Calculated properties

Task: estimate the HSE06 result for tetragonal ZrO2 (P42/nmc) with cation sites 3.12% occupied by Sn and O sites 3.12% vacant, uncompensated (stress-free, Zr31SnO62 SQS supercell, one configuration) (remark: not checked against measurements).
Answer: computed band gap (counting any defect levels) 2.32 eV

Task: estimate the DD-PBE0 on r²SCAN+rVV10 geometries result for rutile-phase TiO2 ((100) film at -2% biaxial strain, space group Pnnm) (remark: not checked against measurements).
Answer: computed band gap 3.15 eV

Q: What does r2SCAN give for wurtzite ZnO doped with 25% Ca on the cation sites (stress-free, Zn36Ca12O48 SQS supercell, one configuration) (remark: the same calculation in HSE06 missed its lab check)?
A: The computed band gap (counting any defect levels) is 1.93 eV.

Q: What does HSE06 give for P42/nmc-phase ZrO2 with 6.25% Al and 3.12% Ce cation substitution, compensated by vacancies on 1.56% of the O sites (stress-free, Zr29Al2CeO63 SQS supercell, one configuration) (remark: not checked against measurements; the tetragonal cell is distorted, and is tetragonal only on average)?
A: The computed band gap (counting any defect levels) is 4.12 eV.

Q: What does r2SCAN give for monoclinic (P21/c) ZrO2:Si, 12.5% cation substitution, dopants in successive adjacent cation planes perpendicular to the polar phase's c direction (Zr28Si4O64 cell at its equilibrium lattice parameters) (remark: not checked against measurements; the monoclinic phase is strongly distorted)?
A: The computed band gap (counting any defect levels) is 4.13 eV.

Q: What does PBEsol give for In-doped tetragonal (P42/nmc) HfO2 with In on 18.8% of cation sites and compensating vacancies on 4.69% of O sites (stress-free, Hf26In6O61 SQS supercell, one configuration) (remark: not checked against measurements; the tetragonal cell is distorted, and is tetragonal only on average)?
A: The computed band gap (counting any defect levels) is 2.95 eV.

Task: estimate the HSE06 on r²SCAN+rVV10 geometries result for a bilayer of α-In2Se3-type Ga2S3 (fourfold side up) on α-In2Se3-type Ga2S3 (fourfold side down) in AbBcA BcAaB stacking (site order: bottom to top, uppercase = anion) (remark: not checked against measurements).
Answer: computed band gap 2.69 eV

Task: estimate the HSE06 on r²SCAN+rVV10 geometries result for wurtzite Ga0.75Sc0.25N doped with 4.17% Y on the cation sites (stress-free, Ga34Sc12Y2N48 SQS supercell, one configuration) (remark: this method missed its lab check).
Answer: computed band gap (counting any defect levels) 3.60 eV

Task: estimate the HSE06 on r²SCAN+rVV10 geometries result for an R-stacked bilayer of trigonal prismatic WSe2 with the top-layer anions directly above the bottom-layer metal atoms (ε_biaxial = -2%, registry given bottom first, anions in caps) (remark: not checked against measurements).
Answer: computed band gap 1.90 eV

Q: What does r²SCAN+rVV10 give for the (110) boundary between ferroelectric domains with polarizations 180° apart in tetragonal BaTiO3 (-1.5% in-plane biaxial strain, polar axis out of plane) (remark: not checked against measurements)?
A: The computed band gap (of a single domain, on the supercell's k-mesh) is 2.32 eV, the computed band gap (with the walls, on the supercell's k-mesh) is 2.31 eV, the valence band edge relative to a single domain's is 0.00 eV and the conduction band edge relative to a single domain's is -0.01 eV.

Task: estimate the r²SCAN+rVV10 result for B3-type Ga0.75Sc0.25N with Lu at 2.08% cation-site occupancy (stress-free, Ga35Sc12LuN48 SQS supercell, one configuration) (remark: the same calculation in HSE06 missed its lab check).
Answer: computed band gap (counting any defect levels) 2.76 eV

Q: What does HSE06 give for monoclinic (P21/c) HfO2 (stress-free)?
A: The computed band gap is 5.72 eV.

Q: What does LDA give for Gd,Ga-codoped m-Hf0.5Zr0.5O2 (P21/c), 6.25% Gd and 6.25% Ga per cation site, compensating V_O on 3.12% of O sites (stress-free, Hf14Zr14Gd2Ga2O62 SQS supercell, one configuration) (remark: not checked against measurements; 4f levels left out)?
A: The computed band gap (counting any defect levels) is 3.83 eV.

Task: estimate the LDA result for tetragonal Hf0.5Zr0.5O2 (P42/nmc) with cation sites 3.12% occupied by Si and O sites 3.12% vacant, uncompensated (stress-free, Zr16Hf15SiO62 SQS supercell, one configuration) (remark: not checked against measurements).
Answer: computed band gap (counting any defect levels) 0.72 eV

Task: estimate the r2SCAN result for Ti:HfO2 in the antipolar Pbca phase, 6.25 cation% Ti (epitaxially strained to the (111) plane of the polar phase at -3% biaxial strain, in its own lowest-energy orientation, single Hf30Ti2O64 SQS) (remark: not checked against measurements).
Answer: computed band gap (counting any defect levels) 3.53 eV

Task: estimate the r²SCAN+rVV10 result for Si-doped monoclinic ZrO2 (P21/c) with 3.12% of cation sites doped and uncompensated O vacancies on 3.12% of O sites (stress-free, Zr31SiO62 SQS supercell, one configuration) (remark: not checked against measurements).
Answer: computed band gap (counting any defect levels) 1.03 eV